First-principles data

When BaSr3Ir2O9 (P-3m1) is calculated with r²SCAN, the enthalpy of formation is -2.05 eV/atom.

We ran PBEsol on ordered FeSi0.75Ge0.25 (Im-3m) and found that its enthalpy of formation is -0.45 eV/atom.

When Sc2SiSe (Cmcm) is calculated with MS0 (remark: doubtful: it includes the strain energy of another functional's geometry), the enthalpy of formation is -1.23 eV/atom.

When Ca2LaCu4Ga2 (C2/m) is calculated with r²SCAN+SOC (remark: doubtful: it includes the strain energy of another functional's geometry), the enthalpy of formation is -0.32 eV/atom.

When BaAg2Al (R-3m) is calculated with optB88-vdW (remark: doubtful: it includes the strain energy of another functional's geometry), the enthalpy of formation is -0.28 eV/atom.

When ScTaCr4 (F-43m) is calculated with r²SCAN (remark: doubtful: the reference from which the result counts may be unsound), the enthalpy of formation is 0.17 eV/atom.

We ran r²SCAN+SOC on Y6RuSb2 (P-62m) (remark: doubtful: it includes the strain energy of another functional's geometry) and found that its enthalpy of formation is -0.79 eV/atom.

When YInSe2S (Cm) is calculated with PET-MAD-S 1.6+D3(BJ) (machine-learned potential), the enthalpy of formation is -1.49 eV/atom.

We ran HSE06 on an isolated sheet of MnNb2S6 (C2/m) (layer count 1) (remark: not the ground state; doubtful: it includes the strain energy of another functional's geometry) and found that its enthalpy of formation is -0.95 eV/atom.

When Hg2Zn3S4Se (I-4m2) is calculated with vdW-DF3-opt1 (remark: doubtful: it includes the strain energy of another functional's geometry), the enthalpy of formation is -0.56 eV/atom.

When Hf3ZrFe4Cu2 (P1) is calculated with r²SCAN+rVV10, the enthalpy of formation is 0.11 eV/atom.

When Na3YCl6 (R-3) is calculated with r²SCAN, the enthalpy of formation is -2.31 eV/atom.

We ran r²SCAN on Cd3HgS2Te2 (P3m1) and found that its enthalpy of formation is -0.53 eV/atom.

We ran r²SCAN+D3(BJ)-ATM on HfTiIrAl8 (I4/mmm) and found that its enthalpy of formation is -0.53 eV/atom.

When Ba4LiAg3Cu4As8 (I-42m) is calculated with r²SCAN+SOC (remark: doubtful: it includes the strain energy of another functional's geometry), the enthalpy of formation is -0.67 eV/atom.

We ran SevenNet-l3i5 (machine-learned potential) on Rh2Co5 (R-3m) and found that its enthalpy of formation is 0.06 eV/atom.

When Be2SbN3 (Cmc21) is calculated with PET-OMat-S (machine-learned potential), the enthalpy of formation is -0.44 eV/atom.

We ran SevenNet-l3i5 (machine-learned potential) on Nb2W3Si3C8 (P3m1) and found that its enthalpy of formation is 0.21 eV/atom.

We ran r²SCAN on ordered Zr0.5Ti0.5N (I41/amd) and found that its enthalpy of formation is -1.88 eV/atom.

We ran MACE-MPA-0 (machine-learned potential) on Al2O3 (C2/c) and found that its enthalpy of formation is -3.07 eV/atom. As measured, Al2O3 (rhombohedral, R-3c) has a formation enthalpy of -1675.7 kJ/mol (298 K).

We ran PBEsol on Ag4Sn2Se5 (R-3m) and found that its enthalpy of formation is -0.13 eV/atom.

We ran r²SCAN on La2AgSi3 (P-6m2) and found that its enthalpy of formation is -0.66 eV/atom.

We ran r²SCAN on Zr5BN4 (I4/m) (remark: doubtful) and found that its enthalpy of formation is -1.76 eV/atom.

We ran r²SCAN+rVV10 on YScAlInN4 (P2/m) and found that its enthalpy of formation is -1.36 eV/atom.